{"compound": "ordered CaTe0.25Se0.75", "space_group": "R-3m", "method": "r2SCAN", "hole effective mass (harmonic mean over directions) [m_0]": 0.497}
{"compound": "MgCd2HgSe4", "space_group": "I-42m", "method": "GLLB-SC", "hole effective mass (harmonic mean over directions) [m_0]": 0.300}
{"compound": "Cs2TeI4", "space_group": "I4/mmm", "method": "SCAN+rVV10", "hole effective mass (harmonic mean over directions) [m_0]": 3.654}
{"compound": "Cd2HgSeTe2", "space_group": "C2", "method": "PBEsol+D3(BJ)", "hole effective mass (harmonic mean over directions) [m_0]": 0.421}
{"compound": "MgTl2SeSTe2", "space_group": "P1", "method": "LDA", "hole effective mass (harmonic mean over directions) [m_0]": 0.118}
{"compound": "BaSrLa4Zn2O10", "space_group": "I422", "method": "PBEsol+D3(BJ)", "hole effective mass (harmonic mean over directions) [m_0]": 1.010}
{"compound": "BaYAgS3", "space_group": "Cmcm", "method": "LDA", "hole effective mass (harmonic mean over directions) [m_0]": 0.500, "VRH shear modulus G [GPa]": 33.73, "E_Hill [GPa]": 85.83, "Poisson's ratio (Hill)": 0.273, "speed of sound (longitudinal, polycrystalline) [km/s]": 4.531}
{"compound": "KInCl4", "space_group": "I41/a", "method": "r²SCAN+rVV10", "remark": "doubtful", "hole effective mass (harmonic mean over directions) [m_0]": 2.591}
{"compound": "V2CdCl6", "space_group": "C2/m", "method": "HSE06+D3(BJ)", "remark": "not the ground state; doubtful", "hole effective mass (harmonic mean over directions) [m_0]": 5.871}
{"compound": "Cs4Ca2Te3S", "space_group": "Cm", "method": "r2SCAN", "hole effective mass (harmonic mean over directions) [m_0]": 1.297, "highest zone-center phonon frequency of the computed cell [cm^-1]": 278.4, "ΔE_mix vs. Ibam Cs2CaTe2 and Ibam Cs2CaS2 [meV per atom]": 4.105}
{"compound": "Cs6OTe2", "space_group": "Fm-3m", "method": "r2SCAN", "hole effective mass (harmonic mean over directions) [m_0]": 0.665}
{"compound": "In2AlGaSbAs3", "space_group": "Cm", "method": "SCAN+rVV10", "hole effective mass (harmonic mean over directions) [m_0]": 0.074}
{"compound": "KGeO6I", "space_group": "P312", "method": "PBEsol+D3(BJ)", "remark": "doubtful", "hole effective mass (harmonic mean over directions) [m_0]": 4.939}
{"compound": "NaSrSb", "space_group": "F-43m", "method": "PBEsol+D3", "remark": "doubtful", "hole effective mass (harmonic mean over directions) [m_0]": 3.461}
{"compound": "CaZn3Te4", "space_group": "P-4m2", "method": "PBEsol", "hole effective mass (harmonic mean over directions) [m_0]": 0.655}
{"compound": "Cd2Hg2SSe2Te", "space_group": "C2", "method": "r2SCAN", "remark": "doubtful: the gap is so narrow that the bands may be inverted", "hole effective mass (harmonic mean over directions) [m_0]": 0.086}